Compound, Space group, System, Functional, Remark, Result
PdSiSO2, "Pmma, No. 51", at 4 GPa, AM05+U+SOC, -, density of states within about 0.2 eV of the Fermi energy 0.099 states/eV per atom
NiAuIn, "Imma, No. 74", +3% [010] uniaxial strain, HISS+SOC, -, volume 18 Å^3/atom
Ti4RhAu7, "C2/m, No. 12", -, PBEsol+SOC, -, net spin moment 0.3 μB/atom
NbWSeTe3, "P3m1, No. 156", -, rVV10, doubtful: two programs disagree under rVV10, density of states within about 0.2 eV of the Fermi energy 0.646 states/eV per atom